When La4TiZrO10 [Amm2, no. 38] is calculated with rSCAN, the hole effective mass (harmonic mean over directions) is 2.729 mₑ.
We ran TASK on ordered CdS0.25Se0.75 [Pmm2, no. 25] and found that its hole effective mass (harmonic mean over directions) is 0.359 mₑ.
When C8H6BrN3O2 [P-1, no. 2] (under biaxial strain of -2.4% in the (001) plane) is calculated with r²SCAN+rVV10, the hole effective mass (harmonic mean over directions) is 2.993 mₑ, the total energy per atom referenced to zero strain is 1.680 meV atom⁻¹ and the average in-plane normal stress (+ tensile, − compressive) is -1.160 GPa.
We ran PBEsol on SrTaCl7 [P21/m] and found that its hole effective mass (harmonic mean over directions) is 1.752 mₑ.
When ordered Sc2Te0.5Se2.5 [C2, no. 5] is calculated with PBEsol, the hole effective mass (harmonic mean over directions) is 0.317 mₑ.
We ran MN15-L on Se2S [P21] (at 4 GPa) and found that its hole effective mass (harmonic mean over directions) is 0.788 mₑ.
When BaB2HfO6 [R-3, no. 148] is calculated with mBEEF, the hole effective mass (harmonic mean over directions) is 3.645 mₑ.
We ran PBEsol on Mg2ZnSe2Te [Cmc21] and found that its hole effective mass (harmonic mean over directions) is 0.424 mₑ.
We ran r2SCAN on ordered Ti0.5Zr0.5O2 [C2/m, no. 12] (-3% axial strain in the [001] direction) (remark: doubtful) and found that its hole effective mass (harmonic mean over directions) is 3.489 mₑ.
When AgSbS16F6 [C2/c, no. 15] (at 1 gigapascals) is calculated with LDA, the hole effective mass (harmonic mean over directions) is 2.212 mₑ.
When K2CuC2O6 [Fdd2, no. 43] is calculated with HISS (remark: doubtful), the hole effective mass (harmonic mean over directions) is 5.163 mₑ.
When LaCdPS [R-3m, no. 166] (shear strain of +1.8% between the [0001] and [1-100] directions) is calculated with PBEsol, the hole effective mass (harmonic mean over directions) is 0.603 mₑ, the total energy per atom referenced to zero strain is 0.756 meV atom⁻¹ and the σ_shear is 0.564 GPa.
When C18H18Br2N2O2 [P-1, no. 2] (at 1 gigapascals) is calculated with rVV10, the hole effective mass (harmonic mean over directions) is 2.495 mₑ.
We ran r2SCAN on Sr2MgSe3 [Immm] and found that its hole effective mass (harmonic mean over directions) is 0.478 mₑ.
When LaY2Lu3O9 [Cm, no. 8] is calculated with PBEsol (remark: doubtful), the hole effective mass (harmonic mean over directions) is 2.298 mₑ.
We ran PBEsol+D3 on C3Se8 [P-1] (at 1 GPa) and found that its hole effective mass (harmonic mean over directions) is 0.904 mₑ.
When Sc3Ga2Al2N7 [R3m, no. 160] (+2.4% axial strain in the [11-20] direction) is calculated with PBEsol, the hole effective mass (harmonic mean over directions) is 0.538 mₑ, the total energy per atom referenced to zero strain is 6.382 meV atom⁻¹ and the uniaxial tensile stress (negative in compression) is 8.457 GPa.
We ran PBEsol on YAlCO [R-3m] (-2.4% uniaxial strain along [11-20]) and found that its hole effective mass (harmonic mean over directions) is 0.425 mₑ, its total energy per atom referenced to zero strain is 6.721 meV atom⁻¹ and its uniaxial tensile stress (negative in compression) is -6.773 GPa.
When CdZn4S2Se3 [R3m, no. 160] (biaxially strained by +2.4% in the (0001) plane, cell otherwise fixed) is calculated with PBEsol, the hole effective mass (harmonic mean over directions) is 0.243 mₑ, the total energy per atom referenced to zero strain is 10.83 meV atom⁻¹ and the average in-plane normal stress (+ tensile, − compressive) is 3.323 GPa.
When Ge2AlTaO6 [R-3, no. 148] (R-3 configuration, 100% heteroatomic pairs) is calculated with GAM, the hole effective mass (harmonic mean over directions) is 0.634 mₑ.
We ran LDA on Ca2SbI [P3m1, no. 156] (remark: doubtful) and found that its hole effective mass (harmonic mean over directions) is 0.806 mₑ.
When SrYAgSe3 [Cmcm, no. 63] is calculated with r2SCAN, the hole effective mass (harmonic mean over directions) is 0.479 mₑ.
When SrMnF6 [P312, no. 149] is calculated with SCAN (remark: doubtful), the hole effective mass (harmonic mean over directions) is 5.003 mₑ.
We ran PBEsol on InGa3Al3As7 [R3m, no. 160] and found that its hole effective mass (harmonic mean over directions) is 0.157 mₑ.
When brownmillerite Sr2In2O5 [Ima2, no. 46] is calculated with PBEsol (remark: doubtful), the hole effective mass (harmonic mean over directions) is 0.748 mₑ.
We ran r2SCAN on KLiSn4Br10 [I422, no. 97] (in the unit cell of KLiSn4I10) and found that its hole effective mass (harmonic mean over directions) is 2.020 mₑ.
When BaSnF6 [Fm-3m] is calculated with PBEsol (remark: doubtful), the hole effective mass (harmonic mean over directions) is 9.306 mₑ.
When monoclinic benzene (C6H6) is calculated with HSE06+D3 (remark: doubtful), the hole effective mass (harmonic mean over directions) is 2.587 mₑ.
When BaAu2SiSe4 [I222] is calculated with LAK, the hole effective mass (harmonic mean over directions) is 0.682 mₑ.
We ran revTPSS on SrNiTeO6 [P312, no. 149] and found that its hole effective mass (harmonic mean over directions) is 3.195 mₑ.
When Rb2CaMgSb2 [P-4m2, no. 115] (-0.5% axial strain in the [001] direction) is calculated with HSE06 (remark: doubtful), the hole effective mass (harmonic mean over directions) is 0.800 mₑ.
When silica [P6322, no. 182] (-0.8% axial strain in the [11-20] direction) is calculated with TASK (remark: doubtful), the hole effective mass (harmonic mean over directions) is 1.679 mₑ.